formula, symmetry, system, functional, remark, ¹⁷⁷Hf isotropic hyperfine parameter a_iso [MHz], ¹⁷⁷Hf anisotropic hyperfine parameter b (A∥ = a + 2b) [MHz]
o-hafnium dioxide, "Pca2_1, no. 29", "complex formed by Al at the Hf position and interstitial H (Al_Hf–H_i), charge +1, spin 1/2, about C1 symmetry, nucleus: Hf with 7 O at 2.04 to 2.23 Å, 2.04 Å from the atom with the most spin", r2SCAN on HSE06 geometries, "a lower, rearranged state exists; the electron may be partly the host's own; the isotropic part lacks core polarization", -24.3, 0.55